Calculations on an O atom (bonded to 3 Ga at 1.82 to 1.89 Å) in amorphous In-Ga-O with In:Ga = 1:5 (no defects, quench #1) with r2SCAN with semicore states (remark: such values missed their lab check; a learned potential made the glass) yield a quadrupole coupling C_Q of ¹⁷O of 5.30 MHz.
Calculations on an O atom (bonded to 1 In and 3 Zn; to 1 In and 2 Zn without the defect; 3.75 Å from the defect) at interstitial H (charge +1; as a hydroxyl; nearest metals Zn at 2.4 Å, In at 2.5 Å, Ga at 2.6 Å, Ga at 2.9 Å and In at 2.9 Å) in amorphous In-Ga-Zn oxide (In:Ga:Zn = 3:1:2) with r2SCAN (remark: such values missed their lab check; a learned potential made the glass; includes a lasting rearrangement of the glass) yield a quadrupole coupling C_Q of ¹⁷O of 3.74 MHz and a field-gradient asymmetry η of 0.74.